{"formula": "RhNi4", "sg": "I4/m", "xc": "r2SCAN", "lattice constant a [Å]": 5.642, "lattice constant c [Å]": 3.555, "density [g/cm³]": 9.910, "mean distance to the nearest neighbour [Å]": 2.482, "mean distance from Ni to its 12 nearest neighbours [Å]": 2.518}
{"formula": "La6PtZn5", "sg": "C2/m", "case": "Va_Zn[0] defect (next to 8 La, 2 Pt and 4 Zn), 36-site supercell", "xc": "r2SCAN", "density of states within about 0.4 eV of the Fermi level [states/eV per atom]": 0.834}
{"formula": "Tl2PdCl3Br", "sg": "Amm2", "case": "Se_Br defect, 1 out of 4", "xc": "HSE06", "remark": "doubtful", "calculated widest gap near the Fermi level [eV]": 0.942}
{"formula": "laitakarite (Bi4Se3)", "case": "substitutional vanadium on the bismuth site (3-fold site), 1 out of 16", "xc": "r2SCAN", "remark": "doubtful: the moment doesn't fit the electron count, so bands are partly filled on this k-mesh", "net spin moment of the cell [μB]": 3.776, "largest spin moment on one atom [μB]": 2.970}
{"formula": "InGaAs2", "case": "(110) film, about 8 Å thick, with Sb for the outermost As", "xc": "MS0", "electron affinity [eV]": 3.81}
{"formula": "SrPtGa", "sg": "P-6m2", "case": "(11-20) surface, 4.3 Å slab", "xc": "HSE06", "work function [eV]": 2.98}
{"formula": "Sc2IrO6", "sg": "P4_2/mnm", "case": "(001) surface, 14.0 Å slab", "xc": "HSEsol+SOC", "remark": "doubtful: it includes the strain energy of another functional's geometry", "surface energy [J/m²]": 1.57}
{"formula": "In3GaP3As", "sg": "Amm2", "case": "Ga_As[0] defect, supercell size: 32 atoms, reference: pure elements", "xc": "PBEsol", "defect formation energy [eV]": 1.90}
{"formula": "Cu2Ga2Te3S", "sg": "C2", "xc": "r2SCAN", "onset of strong absorption (10 per μm) [eV]": 1.666, "reflectance at 589 nm [%]": 36.07, "refractive index at 589 nm": 3.414, "extinction coefficient at 589 nm": 1.371, "refractive index at 193 nm": 1.768, "extinction coefficient at 193 nm": 2.184}
{"formula": "RaMg2S3", "sg": "Immm", "case": "(010) surface, 7.8 Å slab", "xc": "HISS", "ionization potential [eV]": 5.42}
{"formula": "AuIn2", "sg": "Fm-3m", "case": "Gd_In defect, 1 out of 16", "xc": "HISS", "remark": "doubtful", "density of states within about 0.4 eV of the Fermi level [states/eV per atom]": 0.284}
{"formula": "Fe5Pd7", "sg": "C2/m", "case": "(100) surface, 13.2 Å slab", "xc": "r2SCAN+rVV10", "work function [eV]": 4.37}
{"formula": "Rb2YScS4", "sg": "P-3m1", "case": "(11-20) surface, 5.9 Å slab", "xc": "HSE06", "ionization potential [eV]": 4.62}
{"formula": "La2ScPd4Sb3", "sg": "P-4m2", "xc": "HSE06", "elastic constant C33 [GPa]": 131.8, "elastic constant C44 [GPa]": 11.03, "Poisson's ratio (Hill average)": 0.389}
{"formula": "Ba3Ga5", "sg": "P6_3/mmc", "case": "Sr_Ba defect (18-fold site), 1 out of 12", "xc": "PBEsol", "density of states within about 0.4 eV of the Fermi level [states/eV per atom]": 0.436}
{"formula": "BaY4In5", "sg": "P4/mmm", "case": "(110) surface, 8.0 Å slab", "xc": "r2SCAN", "calculated band gap [eV]": 0.00}
{"formula": "SrRh6Sn3As", "sg": "P-6m2", "case": "neutral Sn vacancy, 33-atom cell, from the pure elements", "xc": "r2SCAN", "defect formation energy [eV]": 3.41}
{"formula": "Co2NiCu2", "sg": "R-3m", "xc": "EAM (force field)", "elastic constant C44 [GPa]": 52.93, "Poisson's ratio (Hill average)": 0.313, "longitudinal speed of sound in a polycrystal [km/s]": 5.122, "transverse speed of sound in a polycrystal [km/s]": 2.674, "elastic Debye temperature [K]": 396.1}
{"formula": "WCoGe", "sg": "P-62m", "case": "(10-10) surface, 15.6 Å slab", "xc": "HSE06", "work function [eV]": 4.41}
{"formula": "La5Si3O", "sg": "P6_3/mcm", "case": "Cl_O defect, 1 out of 4", "xc": "HSEsol", "density of states within about 0.4 eV of the Fermi level [states/eV per atom]": 0.477}
{"formula": "MgTi2Mo", "sg": "P4/mmm", "case": "(110) surface, 9.1 Å slab", "xc": "optPBE-vdW", "work function [eV]": 4.39}
{"formula": "KFeCl3", "sg": "C2/m", "xc": "PBEsol", "elastic Debye temperature [K]": 176.0}
{"formula": "PdAuIn", "sg": "R-3m", "case": "(11-20) surface, 8.8 Å slab", "xc": "HSE06", "remark": "doubtful: it includes the strain energy of another functional's geometry", "surface energy [J/m²]": 0.75}
{"formula": "trivanadium tetrasulfide", "sg": "P6_3/m", "case": "C_S defect (4-fold site), 1 out of 16", "xc": "r2SCAN", "density of states within about 0.4 eV of the Fermi level [states/eV per atom]": 0.519}